Simulation summary

## GaCo2LaN (Cmcm)
DFT (r2SCAN) results
occupation n_4s per Ga atom: 1.2
band center ε_4s − EF of occupied Ga states: -6.99 eV
occupation n_4p per Ga atom: 2.4
band center ε_4p − EF of occupied Ga states: -2.73 eV
occupation n_2p per N atom: 4.0
band center ε_2p − EF of occupied N states: -4.49 eV

## Ni2NbSe3 (P21/m)
r²SCAN+rVV10 results
principal component of the electric field gradient at the niobium site: -4.86 ×10²¹ V/m²
quadrupole asymmetry parameter for niobium: 0.22
Nb quadrupolar coupling constant CQ (absolute value): 37.6 MHz
highest NQR transition frequency for Nb: 6.24 MHz

## ScZr5Al2 (Pbam)
DFT (r2SCAN) results
mean atoms-in-molecules (AIM) charge on Sc: 1.16 e
mean atoms-in-molecules (AIM) charge on Zr: 0.32 e
mean atoms-in-molecules (AIM) charge on Al: -1.38 e

## RbKPtSe2 (Imm2)
r²SCAN+rVV10 results
E_form: -1.05 eV per atom